Relaxed structures from a DFT study of the recoil ejection of AlF2 from the surface of initially bare Al(110), then modified (added F: 4.4 per nm²)

They can include metastable forms, forms that only their symmetry keeps from distorting, and reference structures, such as a clean host or a free molecule. Many lattices were held, and may come from another functional. Learned potentials proposed many of the starting structures, and made any amorphous part.

A slab (64 Al and 4 F atoms), relaxed in r2SCAN with the first 24 atoms held:
68
Lattice="11.281 0 0 0 7.9769 0 0 0 28.1" pbc="T T F"
Al 1.41 1.994 2
Al 4.23 1.994 2
Al 7.051 1.994 2
Al 9.871 1.994 2
Al 1.41 5.983 2
Al 4.23 5.983 2
Al 7.051 5.983 2
Al 9.871 5.983 2
Al 0 0 3.41
Al 2.82 0 3.41
Al 5.641 0 3.41
Al 8.461 0 3.41
Al 0 3.988 3.41
Al 2.82 3.988 3.41
Al 5.641 3.988 3.41
Al 8.461 3.988 3.41
Al 1.41 1.994 4.82
Al 4.23 1.994 4.82
Al 7.051 1.994 4.82
Al 9.871 1.994 4.82
Al 1.41 5.983 4.82
Al 4.23 5.983 4.82
Al 7.051 5.983 4.82
Al 9.871 5.983 4.82
Al 2.8 0.001 6.238
Al 5.642 0 6.218
Al 8.476 0.001 6.248
Al 5.643 3.99 6.249
Al 11.278 3.988 6.239
Al 11.278 0.001 6.285
Al 2.816 3.989 6.251
Al 8.462 3.99 6.267
Al 1.395 1.995 7.737
Al 4.228 1.984 7.708
Al 7.058 1.978 7.721
Al 9.872 1.984 7.745
Al 1.395 5.984 7.738
Al 4.227 5.998 7.709
Al 7.058 6.001 7.72
Al 9.873 5.996 7.744
Al 2.831 0.002 9.124
Al 2.781 3.993 9.127
Al 5.631 3.994 9.094
Al 11.279 3.99 9.128
Al 5.648 7.976 9.107
Al 11.268 0.002 9.198
Al 8.508 3.992 9.153
Al 8.439 7.975 9.164
Al 1.404 1.924 10.634
Al 4.236 2.003 10.56
Al 7.046 2.05 10.625
Al 7.045 5.928 10.644
Al 4.239 5.98 10.572
Al 1.404 6.061 10.637
Al 9.875 1.937 10.676
Al 9.871 6.045 10.682
Al 5.637 0.008 11.836
Al 2.786 3.992 11.831
Al 2.899 0.006 11.895
Al 8.37 0.008 11.909
Al 0.039 3.993 11.852
Al 5.556 3.984 11.913
Al 8.541 3.988 11.926
F 5.723 3.874 13.774
F 8.363 3.89 13.779
F 7.047 1.674 14.736
Al 7.044 3.322 14.789
F 7.043 4.129 16.215
